DFT results

r²SCAN run on ordered Hf0.5Zr0.5O2 [Pc], nitrogen–titanium defect pair (N_{O}–Ti_{Hf}), polar orthorhombic phase, Hf and Zr in alternate (001) planes, charge +3, at a 3-fold site of O, C1 symmetry, atom: the defect's N, with 2 O, 1 Ti and 1 Hf as neighbours finished: on-site force constant (stiffest axis, with all other atoms held) = 31.3 eV/Å², on-site force constant (middle axis, with all other atoms held) = 18.1 eV/Å², on-site force constant (softest axis, with all other atoms held) = 16.9 eV/Å²
r²SCAN run on gallium mononitride, beryllium–fluorine defect pair (Be_{Ga}–F_{N}), charge +1, Cs symmetry, atom: the defect's F, with 3 Ga and 1 Be as neighbours finished: on-site force constant (stiffest axis, with all other atoms held) = 5.35 eV/Å², on-site force constant (middle axis, with all other atoms held) = 4.87 eV/Å², on-site force constant (softest axis, with all other atoms held) = 3.43 eV/Å²
r²SCAN run on hafnium(IV) silicate [I41/amd], nitrogen–phosphorus defect pair (N_{O}–P_{Si}), charge +1, Cs symmetry, atom: the defect's N, with 1 P, 2 Hf and 4 O as neighbours finished: on-site force constant (stiffest axis, with all other atoms held) = 43.7 eV/Å², on-site force constant (middle axis, with all other atoms held) = 11.7 eV/Å², on-site force constant (softest axis, with all other atoms held) = 7.17 eV/Å²
r²SCAN run on 4H-carborundum, nitrogen–oxygen defect pair (N_{C}–O_{C}), 4H polytype, charge -1, C1 symmetry, atom: the defect's N, with 3 Si as neighbours finished: on-site force constant (stiffest axis, with all other atoms held) = 32.8 eV/Å², on-site force constant (middle axis, with all other atoms held) = 28.8 eV/Å², on-site force constant (softest axis, with all other atoms held) = 11.0 eV/Å²
r²SCAN run on bixbyite indium sesquioxide, aluminum–nitrogen defect pair (Al_{In}–N_{O}), charge 0, C1 symmetry, atom: the defect's Al, with 5 O and 1 N as neighbours finished: on-site force constant (stiffest axis, with all other atoms held) = 16.4 eV/Å², on-site force constant (middle axis, with all other atoms held) = 11.8 eV/Å², on-site force constant (softest axis, with all other atoms held) = 9.43 eV/Å²
r²SCAN run on gallium monophosphide, beryllium incorporated on the gallium sublattice, charge -1, Td symmetry, atom: the defect's Be, with 4 P as neighbours finished: on-site force constant (stiffest axis, with all other atoms held) = 7.51 eV/Å², on-site force constant (middle axis, with all other atoms held) = 7.50 eV/Å², on-site force constant (softest axis, with all other atoms held) = 7.50 eV/Å²
r²SCAN run on monoclinic hafnium dioxide, tantalum–hydrogen defect pair (Ta_{Hf}–H_{i}), charge -1, C1 symmetry, atom: the defect's H, with 1 Ta, 3 O and 1 Hf as neighbours finished: on-site force constant (stiffest axis, with all other atoms held) = 11.5 eV/Å², on-site force constant (middle axis, with all other atoms held) = 6.01 eV/Å², on-site force constant (softest axis, with all other atoms held) = 3.28 eV/Å², harmonic zero-point energy with H less that with D = 71 meV